Benchmark for α-Rh2As

Lattice constant a. Calculations give 5.695 Å with DFT (r2SCAN). Experiment gives 5.674 Å (α, anti-CaF2 type (C1)), 5.675 Å (α, anti-CaF2 type (C1)) and 5.678 Å (α, anti-CaF2 type (C1)).